First-principles data

Ni6BSn2 (Fm-3m) was studied in BLYP, where its formation enthalpy equals -0.06 eV per atom.